First-principles data

[SevenNet-l3i5 (machine-learned potential)] Mg2Cd3AuCu2 (space group C222): volume = 17.8 Å³/atom
[PBEsol+DMFT] MnFeIr2Co2In2 (space group P-4m2, No. 115), P-4m2 chemical order, 100% hetero-pairs: theoretical band gap = 0.00 eV
[r2SCAN meta-GGA] Ag3AuIn8 intermetallic (space group Ibam, No. 72): density = 8.881 g/cm³, mean distance to the nearest neighbour = 2.915 Å, lattice constant a = 9.642 Å, lattice constant b = 11.59 Å, lattice constant c = 9.630 Å
[DFT (PBEsol)] BaMgZnGa2 (space group C2): density of states within about 0.4 eV of the Fermi level = 0.464 states/eV per atom, energy relative to the I-4m2 order = -7.284 meV/atom
[SevenNet-l3i5 (machine-learned potential)] IrBi2 (space group C2/m): shear modulus (Hill average) = 8.81 GPa, Young's modulus (Hill average) = 24.64 GPa, Poisson's ratio (Hill average) = 0.399, longitudinal speed of sound in a polycrystal = 2.023 km/s, transverse speed of sound in a polycrystal = 0.830 km/s, elastic Debye temperature = 93.92 K
[HSE06+D3(BJ)] InSbSe4 (space group P1, No. 1) (remark: doubtful: it includes the strain energy of another functional's geometry): formation energy = -0.23 eV/atom
[vdW-DF3-opt1] CsRbCd2Bi2 intermetallic (space group P4mm, No. 99): density of states within about 0.2 eV of the Fermi level = 0.135 states/eV per atom
[PET-MAD-S 1.6 (machine-learned potential)] In3AlP2Sb2 (space group Pm, No. 6): formation energy = -0.28 eV/atom